Calculated properties

We ran RPBE on r2SCAN+rVV10 geometries on a shorted capacitor of wurtzite AlN (0001) between Pt(111) electrodes (8 cation planes thick, fcc Pt strained to fit the film, abrupt single-domain model, with 1/3 H added for each outermost cation at its top interface, polarized toward the top interface) (remark: not checked against measurements; an electrode reconstructed; an electrode reconstructed in the reference capacitor; includes any change in the interface's reconstruction) and found that its uncorrected ΔEH vs. stoichiometric interface and H2 (0 K) is 0.47 eV per H added.
When a shorted FeCAP made of (001)-oriented Pca21 Hf0.5Zr0.5O2 and (111)-oriented, tantalum-terminated TaN electrodes (8 cation planes thick, ordered alloy, rock-salt TaN strained to fit the film, abrupt single-domain model, polarization counted from cubic fluorite, with 1/2 H added for each outermost cation at its top interface, polarized toward the top interface) is calculated with RPBE on r2SCAN+rVV10 geometries (remark: not checked against measurements; an electrode reconstructed; an electrode reconstructed in the reference capacitor; includes any change in the interface's reconstruction), the uncorrected ΔEH vs. stoichiometric interface and H2 (0 K) is -0.77 eV per H added.